compound & space group & case & theory & remark & result \\
\hline
the first transition state in the aqueous cleavage of the Si-N bond of Si(NHSiH3)(OSiH3)(OH)-NHSiH3 (a cluster model of silicon oxynitride) by F⁻ & - & 3 further explicit waters, etchant at 1 mol/L, associative path; at this point: Si-F forms & B3LYP-D4/C-PCM & - & distance between the central Si and the leaving N 1.727 Å; magnitude of the imaginary wavenumber 91 cm^-1; Si···F distance for the bond being formed 2.442 Å; angle of the bond being formed to the leaving-group bond 81 ° \\
TiO2 in the rutile structure with Ti partially replaced by Zn and Ta (2 and 4, respectively, in 12 formula units) & - & lowest arrangement found, stress-free, space group Cmm2 & r2SCAN+rVV10 & not checked against measurements & effective coordination number (ECN) of titanium 5.5; max. Ti displacement from ideal site 0.15 Å; ⟨Zn–X⟩ bond length 2.093 Å; minimum first-shell bond length R_min of Zn 2.058 Å; effective coordination number (ECN) of zinc 6; max. Zn displacement from ideal site 0.03 Å \\
gas-phase dissociation CuCp(OH2) → CuCp + H2O & - & - & B2GP-PLYP-D3(BJ)//ωB97X-D3(BJ) & not checked against measurements & BDE(0 K) 0.87 eV \\
α-quartz SiO2 & P3221 & vacancy of O next to a vacancy of O, charge +1, spin 1/2, about C1 symmetry, nucleus: O with 2 Si at 1.61 to 1.64 Å, 1.64 Å from the atom with the most spin, the lower in isotropic coupling's size of 2 such & DFT-HSE06 & this charge is never the stable one & isotropic hyperfine parameter a for ¹⁷O -20.1 MHz; ¹⁷O anisotropic hfi parameter (A∥ − a)/2 -10.7 MHz; ¹⁷O quadrupolar coupling constant CQ -5.48 MHz; ηQ 0.23; net spin within the atom's Voronoi cell 0.065 electrons; local s-channel spin population (PAW-sphere projection) 0.003 electrons \\